Within PBEsol ΔSCF on r2SCAN+rVV10 geometries, a C atom (bonded to 3 H and C; one of 3 alike) of intact adsorbed (2,4-dimethylpentadienyl)(ethylcyclopentadienyl)ruthenium on surface of dried amorphous SiO2, with exposed Si atoms under strain and 1.4 free OH per square nanometre (coverage 0.69 per nm²) (remark: its lab check passed, but had no case like this; one small patch, and a learned potential made the glass; the surface is metastable, as it has a lower form) is found to have a core-level C 1s binding energy (from the vacuum level of the adsorbate-free surface, calibrated to one measured line) of 291.24 eV.